{"compound": "rhombohedral nickel cobalt oxide (NiCoO2)", "space_group": "R-3m", "method": "CHGNet 0.3.0 (machine-learned potential)", "cell volume per atom [A^3/atom]": 10.2}
{"compound": "monoclinic gallium sesquioxide", "system": "[010] axis strained uniaxially by -1%", "method": "GW (G0W0@r²SCAN)", "calculated energy gap [eV]": 4.59, "experimental value": "unstrained Ga2O3 (β, C2/m): band gap 4.6 eV"}
{"compound": "tetragonal barium magnesium copper arsenide (BaMgCuAs2)", "space_group": "I-4m2", "method": "WC", "DOS within ~0.2 eV of E_F [states/eV per atom]": 0.478}
{"compound": "BaCu2S2", "space_group": "I41/amd", "system": "-1% biaxial strain in the (001) plane", "method": "r²SCAN", "lattice strain Δd/d_0 of the (001) planes [%]": 0.641}
{"compound": "orthorhombic potassium platinum arsenide (K2PtAs2)", "space_group": "Cmcm", "method": "MACE-MPA-0+D3(BJ) (machine-learned potential)", "remark": "doubtful: it relaxed to a cell whose proportions differ from the given one's by over 8%", "ΔH_f [eV atom⁻¹]": -0.47}
{"compound": "monoclinic BaCu2SiTe3Se", "space_group": "Cm", "method": "vdW-DF2", "remark": "doubtful: it relaxed to a cell whose proportions differ from the given one's by over 8%", "cell volume per atom [A^3/atom]": 31.9}
{"compound": "tetragonal intermetallic TiRh4", "space_group": "I4/m", "method": "LAK", "DOS within ~0.2 eV of E_F [states/eV per atom]": 0.684}
{"compound": "monoclinic intermetallic Ta2RhAu3", "space_group": "Pm", "method": "r²SCAN", "DOS within ~0.4 eV of E_F [states/eV per atom]": 0.636, "highest zone-center phonon frequency of the computed cell [1/cm]": 186.1, "mixing energy relative to TaRh2 and TaAu2 in the Cmcm structure [meV atom⁻¹]": 30.73}
{"compound": "tetragonal rubidium sodium telluride (RbNaTe)", "space_group": "P4/nmm", "method": "GGA-PBEsol", "average electron effective mass [mₑ]": 0.21}
{"compound": "orthorhombic CdZn3SeS3", "space_group": "Amm2", "method": "r²SCAN+SOC", "directional harmonic mean hole mass ⟨1/m_h*⟩⁻¹ [mₑ]": 0.393}
{"compound": "tetragonal Rb2TaSCl5", "space_group": "I4mm", "method": "HSE", "remark": "without LO-TO splitting", "top zone-centre optical mode [1/cm]": 482}
{"compound": "trigonal chromium titanium tungsten nitride (CrTiWN3)", "space_group": "P3m1", "method": "r²SCAN", "min. optical phonon freq. at Γ (imag. as negative) [1/cm]": 146.6}
{"compound": "tetragonal intermetallic NbRhNi", "space_group": "I4mm", "method": "GGA-PBEsol", "c44 [GPa]": 83.35, "direction-averaged ω_p [eV]": 4.128, "ω_p (basal plane) [eV]": 4.213, "Drude plasma frequency for light polarized along c [eV]": 3.953, "direction-averaged ρλ [10⁻¹⁶ Ω m²]": 13.55, "(ρλ)_ab [10⁻¹⁶ Ω m²]": 12.59}
{"compound": "cubic intermetallic CoRh7", "space_group": "Fm-3m", "method": "PET-OMat-S (machine-learned potential)", "remark": "not the ground state", "ΔH_f [eV atom⁻¹]": 0.03}
{"compound": "PtSe2Br6", "space_group": "P-1", "method": "optB86b-vdW", "cell volume per atom [A^3/atom]": 30.5}
{"compound": "tetragonal intermetallic BaAgIn6", "space_group": "P4/mmm", "method": "GGA-PBEsol", "cell volume per atom [A^3/atom]": 26.9}
{"compound": "TiAgNiAl", "space_group": "F-43m", "method": "BEEF-vdW", "ΔH_f [eV atom⁻¹]": -0.25}
{"compound": "tetragonal magnesium copper aluminum selenide (Mg2CuAlSe4)", "space_group": "I-42m", "method": "HSE", "ΔH_f [eV atom⁻¹]": -1.10}
{"compound": "Y3CuPd2In3", "space_group": "P-6", "method": "PET-MAD-S 1.6 (machine-learned potential)", "cell volume per atom [A^3/atom]": 21.6}
{"compound": "AuAg2", "space_group": "C2/m", "system": "-2.25% biaxial strain in the (001) plane", "method": "r²SCAN", "remark": "without LO-TO splitting", "top zone-centre optical mode [1/cm]": 169}
{"compound": "orthorhombic intermetallic Cu5Ag3", "space_group": "Amm2", "method": "r²SCAN", "DOS within ~0.2 eV of E_F [states/eV per atom]": 0.310}
{"compound": "rhombohedral Ga8PAs6Sb", "space_group": "R3m", "method": "r²SCAN", "density [g/cm³]": 5.199, "average nearest-neighbour interatomic distance [Å]": 2.447, "unit-cell edge length a [Å]": 4.030, "c-axis length [Å]": 79.03, "average of the 4 shortest interatomic distances from the Ga site [Å]": 2.469}
{"compound": "Be3Hg2ZnS6", "space_group": "P3m1", "method": "HSE", "calculated E_g^dir [eV]": 1.115}
{"compound": "tetragonal lithium iron fluoride (LiFeF4)", "space_group": "I-4", "method": "HSE", "min. optical phonon freq. at Γ (imag. as negative) [1/cm]": 22.01}